Relaxed structures from a DFT study of interstitial H near the interface of amorphous Al2O3 on bixbyite In2O3(001)

They can include metastable forms and reference structures, such as a clean host or a free molecule. Learned potentials proposed many of the starting structures, and made any amorphous part.

A periodic cell (Al88HIn96O276, charge -1), relaxed in HSE06:
461
Lattice="10.1571 10.1571 0 -10.1571 10.1571 0 0 0 26.5713" pbc="T T T"
O 6.981 11.305 0.003
O -0.543 13.39 0.001
H -0.376 0.867 0.111
O -0.583 3.25 0.059
O -3.625 14.246 0.088
O -3.716 3.974 0.218
O 1.961 4.582 0.284
O 1.958 14.68 0.265
O -6.293 9.543 0.356
O 3.873 9.498 0.374
In -7.502 7.832 0.923
In 2.676 7.801 0.973
In 0.083 4.957 1.127
In -2.542 7.768 1.128
In 7.56 7.774 1.127
In 0.211 9.842 1.071
In -2.268 12.866 1.103
In 0.082 15.142 1.069
In -2.272 2.675 1.188
In 2.745 2.826 1.17
In -4.841 10.766 1.235
In 2.706 12.966 1.243
In 0.092 20.001 1.196
In -4.806 5.451 1.266
In 5.358 5.451 1.261
In 5.291 10.745 1.267
O -3.838 9.118 2.12
O -0.831 11.408 2.108
O 1.185 6.454 2.168
O 6.287 9.108 2.177
O -5.948 14.219 2.224
O 1.172 16.614 2.156
O -6.171 6.833 2.303
O 3.997 6.803 2.339
O 4.175 14.237 2.254
O -0.95 1.33 2.378
O -8.486 9.2 2.412
O 1.706 9.187 2.436
O -1.426 4.193 2.524
O -3.381 6.378 2.532
O -1.09 8.677 2.477
O -6.503 11.525 2.543
O -1.422 14.301 2.483
O -3.374 16.514 2.529
O -1.134 18.83 2.509
O 3.634 11.525 2.563
O -3.649 11.921 2.626
O 1.381 3.632 2.679
O 6.439 11.904 2.672
O 1.365 13.81 2.687
In 2.639 5.249 3.311
In -2.334 10.299 3.316
In 2.637 15.433 3.305
In 7.769 10.326 3.427
In -4.652 7.796 3.649
In 0.469 7.777 3.661
In 5.502 7.774 3.681
In -0.183 12.847 3.678
In 0.458 17.928 3.665
In -0.186 2.731 3.756
In -5.252 12.85 3.753
In 4.884 12.868 3.779
In -7.513 10.348 3.984
In 2.651 10.331 4.002
In -2.39 5.253 4.078
In -2.373 15.393 4.057
O -6.168 8.749 4.748
O -1.061 6.83 4.821
O 3.989 8.741 4.773
O -3.38 9.213 4.85
O 1.335 11.876 4.849
O -3.727 13.85 4.829
O -1.066 16.976 4.821
O 1.335 1.721 4.869
O 3.651 4.15 4.908
O 1.72 6.365 4.893
O 6.757 9.192 4.899
O -1.42 11.444 4.869
O 6.422 13.86 4.855
O 3.634 14.319 4.923
O 1.717 16.533 4.886
O 8.701 11.43 5.016
O 6.311 6.447 5.24
O -3.859 6.466 5.239
O -8.917 9.133 5.21
O 1.241 9.125 5.222
O -0.976 4.062 5.303
O -6.069 11.51 5.278
O 4.081 11.508 5.297
O -0.962 14.205 5.261
In 2.679 2.72 6.234
In 0.148 5.609 6.237
In -7.497 7.798 6.211
In -2.418 7.801 6.209
In 2.661 7.787 6.219
In 7.739 7.785 6.231
In -4.941 9.982 6.2
In 5.206 9.984 6.233
In 0.142 10.669 6.225
In -2.391 12.865 6.224
In 2.672 12.88 6.235
In -4.948 15.066 6.238
In 5.204 15.078 6.245
In 0.147 15.754 6.226
In 0.138 0.508 6.256
In -2.4 2.715 6.278
O 1.262 4.065 7.218
O 4.087 6.448 7.204
O -6.076 6.458 7.202
O -0.988 9.138 7.18
O -3.826 11.53 7.182
O 6.311 11.531 7.22
O 1.254 14.221 7.216
O -0.986 19.279 7.199
O -6.524 9.218 7.543
O -3.381 4.147 7.58
O -1.439 6.385 7.565
O -3.761 8.769 7.622
O 6.396 8.764 7.645
O 3.627 9.21 7.558
O -8.448 11.455 7.6
O 1.705 11.453 7.595
O -1.051 11.899 7.641
O -3.37 14.29 7.559
O -1.434 16.524 7.564
O 1.325 16.987 7.647
O -1.055 1.738 7.71
O 1.326 6.832 7.658
O -6.139 13.834 7.677
O 4.01 13.842 7.686
In 2.674 5.255 8.437
In -2.413 10.337 8.399
In 7.74 10.335 8.421
In 2.668 15.417 8.436
In -5.304 7.807 8.747
In 0.494 2.718 8.78
In -0.221 7.802 8.763
In 4.851 7.801 8.758
In -4.591 12.871 8.773
In 0.489 12.871 8.766
In 5.553 12.878 8.791
In -0.217 17.949 8.767
In -2.396 5.264 9.101
In -7.486 10.333 9.11
In 2.665 10.333 9.113
In -2.397 15.409 9.094
O -3.755 6.839 9.839
O 6.405 6.829 9.839
O -1.048 3.689 9.882
O 1.317 8.771 9.895
O -1.445 9.227 9.933
O 8.714 9.219 9.944
O -3.372 11.453 9.938
O -6.144 11.897 9.931
O 4.004 11.896 9.938
O -1.049 13.829 9.872
O 1.321 18.926 9.89
O 1.706 4.14 9.988
O 3.625 6.396 9.965
O 6.778 11.455 9.958
O 1.701 14.296 9.985
O 3.625 16.555 9.962
O -3.795 4.08 10.312
O -0.973 6.452 10.336
O -6.078 9.163 10.315
O 4.075 9.164 10.322
O -3.794 14.23 10.302
O -0.972 16.598 10.333
O 1.252 1.372 10.367
O 1.242 11.531 10.361
In -2.383 2.725 11.284
In 2.678 2.693 11.346
In 0.132 4.894 11.305
In -4.919 5.619 11.279
In 5.241 5.614 11.277
In -7.479 7.83 11.3
In -2.441 7.806 11.276
In 2.675 7.831 11.303
In 7.717 7.8 11.277
In 0.11 10.008 11.304
In -4.965 10.699 11.321
In 5.188 10.699 11.329
In -2.382 12.877 11.28
In 2.672 12.85 11.347
In 0.132 15.044 11.303
In 0.112 20.165 11.302
O -3.873 9.149 12.229
O 6.283 9.147 12.227
O -6.026 14.203 12.165
O 4.127 14.205 12.165
O 1.231 6.438 12.346
O 1.232 16.589 12.349
O -0.992 1.379 12.373
O -0.993 11.533 12.378
O -1.409 4.128 12.638
O -3.364 6.377 12.602
O -1.07 8.781 12.632
O -3.742 11.976 12.631
O 6.414 11.979 12.64
O -1.409 14.281 12.633
O -3.364 16.53 12.598
O -1.069 18.938 12.634
O 1.351 3.66 12.745
O -6.134 6.88 12.681
O 4.023 6.88 12.68
O -8.481 9.195 12.652
O 1.673 9.198 12.659
O 1.348 13.812 12.748
O -6.534 11.468 12.838
O 3.618 11.469 12.844
In 2.732 5.275 13.379
In -2.492 10.29 13.436
In 7.666 10.293 13.43
In 2.734 15.43 13.383
In 0.384 7.754 13.787
In 0.384 17.91 13.782
In -0.166 2.731 13.908
In -4.637 7.741 13.927
In 5.517 7.744 13.923
In -5.241 12.888 13.857
In -0.166 12.883 13.911
In 4.917 12.888 13.862
In -2.291 5.311 14.147
In -2.291 15.465 14.142
In -7.586 10.212 14.272
In 2.565 10.216 14.28
O 3.818 4.243 14.801
O 3.812 14.39 14.806
O -1.243 17.134 14.848
O -1.241 6.982 14.854
O -3.17 8.946 14.881
O 6.982 8.949 14.872
O 1.059 1.398 15.048
O -5.985 9.042 14.976
O 4.169 9.046 14.979
O -3.442 3.569 15.091
O 1.056 11.557 15.07
O -3.444 13.723 15.082
O 6.116 6.14 15.244
O 2.138 6.273 15.24
O -1.481 11.275 15.199
O 8.675 11.276 15.195
O -4.351 11.392 15.198
O 5.802 11.398 15.208
O 2.155 16.424 15.248
O -0.82 4.159 15.321
O -4.044 6.139 15.25
O -0.819 14.312 15.322
O 1.105 8.893 15.43
O 1.112 19.045 15.418
Al -2.905 12.155 15.784
Al 7.253 12.156 15.788
Al 7.997 8.057 15.939
Al -2.152 8.059 15.953
Al -0.012 0.155 16.066
Al -5.369 10.28 16.08
Al -0.014 10.319 16.088
Al 4.783 10.284 16.084
O -6.811 11.306 16.224
O 3.339 11.304 16.24
Al -4.12 4.739 16.265
Al 3.05 4.915 16.274
Al -4.127 14.894 16.252
Al 3.057 15.069 16.282
O 1.595 3.853 16.395
O 1.598 14.009 16.408
Al 1.923 2.075 16.702
Al 0.051 4.761 16.71
Al 1.667 7.283 16.66
Al 1.921 12.233 16.717
Al 0.052 14.912 16.711
Al 1.681 17.432 16.662
O -1.011 9.049 16.919
O -1.009 19.196 16.895
O -5.526 14.245 17.11
O 4.635 14.244 17.117
O 0.106 6.492 17.184
O 0.114 16.644 17.179
O -2.693 4.872 17.402
O -3.073 7.587 17.372
O 7.07 7.594 17.358
O -2.693 15.026 17.387
O 0.656 1.043 17.492
O 0.646 11.217 17.523
O -2.856 12.208 17.548
O 2.845 6.108 17.622
O -4.577 9.879 17.579
O 5.575 9.89 17.584
O 7.305 12.211 17.555
O 2.851 16.257 17.637
O 1.469 8.482 18.018
O 1.474 18.634 18.011
O -0.395 3.927 18.297
O -0.393 14.077 18.303
Al -0.286 18.265 18.337
O 2.462 2.762 18.436
Al -2.156 3.464 18.413
Al -2.545 6.309 18.426
Al -0.286 8.122 18.364
Al -2.158 13.618 18.405
Al -2.563 16.466 18.402
O 2.462 12.923 18.453
Al -4.292 8.276 18.585
Al 5.857 8.285 18.579
Al -5.981 13.348 18.55
Al 4.178 13.356 18.563
Al -3.642 10.954 18.714
Al 6.515 10.968 18.716
O -6.006 7.971 18.968
O 4.146 7.975 18.967
Al -9.385 10.821 19.226
Al 1.099 3.567 19.331
Al -7.546 8.691 19.343
Al 2.612 8.7 19.344
Al 0.772 10.849 19.263
Al 1.105 13.737 19.338
Al 3.317 6.182 19.39
O -3.931 6.585 19.413
O 6.224 6.592 19.406
O -5.143 11.958 19.368
O 5.022 11.968 19.38
Al 3.352 16.355 19.401
O -1.245 17.087 19.441
O -1.229 6.934 19.468
O 4.296 4.553 19.646
O -3.332 9.394 19.598
O 6.826 9.406 19.589
O -0.405 9.527 19.598
O -0.413 19.663 19.562
O -3.209 3.901 19.729
O -7.687 10.4 19.745
O -3.224 14.057 19.707
O 4.297 14.717 19.658
O 2.471 10.409 19.757
O -2.434 11.587 20.023
O 7.735 11.604 20.038
O 0.3 2.146 20.077
O 0.313 12.34 20.148
O 1.888 4.896 20.18
O 1.885 15.036 20.226
O 2.113 7.326 20.302
O 2.117 17.472 20.301
Al -4.195 5.316 20.618
Al 8.258 9.798 20.637
Al -4.212 15.463 20.59
Al -1.904 9.815 20.654
Al -6.221 11.168 20.771
Al 3.943 11.167 20.779
Al -3.657 12.714 20.9
Al 6.481 12.723 20.924
O 4.292 6.246 21.207
O -5.863 6.263 21.218
Al -1.54 6.748 21.298
Al -1.584 16.921 21.255
Al 3.705 4.239 21.407
Al 3.711 14.398 21.417
Al -0.933 2.233 21.453
Al -0.872 12.417 21.547
O -7.065 12.64 21.485
O 3.113 12.636 21.5
Al 1.666 6.162 21.632
Al 1.674 16.314 21.644
O -2.824 5.658 21.747
O -4.611 11.377 21.722
O 5.538 11.38 21.738
O -2.845 15.814 21.731
O -2.227 8.354 21.796
O 7.906 8.354 21.784
O -6.424 9.508 21.788
O 3.758 9.496 21.778
O -4.7 14.088 21.776
O 5.46 14.101 21.791
O 9.225 10.663 21.936
O -0.066 6.085 22.049
O -0.958 10.69 22.002
O -0.096 16.255 21.989
O -2.408 2.897 22.117
O -2.379 13.097 22.074
Al -6.167 7.721 22.21
Al 4.007 7.711 22.186
O 0.128 3.402 22.277
O 0.166 13.538 22.484
O 2.467 4.685 22.628
Al 1.76 2.892 22.741
O 2.505 14.832 22.666
Al 1.845 13.024 22.811
O 2.427 7.352 22.857
O 1.527 11.141 22.945
O 2.399 17.51 22.864
O -8.649 11.193 22.994
Al -3.155 4.216 23.103
Al -3.19 14.378 23.072
Al -7.214 10.191 23.212
Al 2.975 10.173 23.209
Al -3.181 8.286 23.34
Al -0.003 0.116 23.376
Al 6.978 8.275 23.354
Al 0.035 10.26 23.397
Al -0.187 15.1 23.398
Al -0.059 4.836 23.475
O -4.903 7.718 23.476
O 5.25 7.701 23.473
Al -4.391 11.347 23.466
Al 5.772 11.345 23.486
O 0.152 8.615 23.962
O -3.23 10.018 23.979
O 6.918 10.006 23.985
O 0.115 18.776 23.958
O -6.018 11.121 24.102
O 4.144 11.094 24.133
O -3.94 12.881 24.146
O -1.654 4.658 24.168
O -3.976 5.369 24.195
O 6.193 12.883 24.193
O -1.708 14.785 24.16
O -4.033 15.482 24.2
O -2.159 7.382 24.425
O -2.171 17.431 24.37
O 1.268 3.466 24.461
Al 1.784 7.744 24.524
O 0.868 16.02 24.541
O -0.742 1.149 24.632
O 0.832 6.037 24.608
O 1.669 13.327 24.589
Al 1.766 17.892 24.551
O -7.61 9.366 24.658
O 2.544 9.368 24.66
O -0.639 11.232 24.773
Al -5.29 6.339 24.893
Al 4.842 6.352 24.87
O 4.054 4.569 25.232
Al 2.29 4.999 25.195
Al -2.595 5.813 25.236
Al 2.343 15.052 25.157
O 4.128 14.744 25.291
Al -2.652 15.894 25.281
O 3.152 6.822 25.444
Al -0.635 7.74 25.383
Al -2.186 10.496 25.372
Al 7.964 10.504 25.401
O 3.162 16.967 25.436
Al -0.715 17.905 25.375
Al -4.84 13.501 25.522
Al 0.399 2.282 25.563
Al 0.491 12.429 25.575
Al 5.289 13.43 25.597
Al -6.86 10.709 25.719
Al 3.249 10.652 25.762
O 8.464 9.014 26.233
O -4.105 6.725 26.29
O 6 6.732 26.281
O -1.505 9.13 26.297
O -8.299 11.657 26.265
O 0.883 18.178 26.29
O 0.918 8.134 26.357
O -5.76 12.218 26.448
O 4.226 12.175 26.45
O -3.123 11.31 26.547
O 1.608 11.35 26.531
O -1.342 6.352 26.552
O -1.377 16.468 26.555
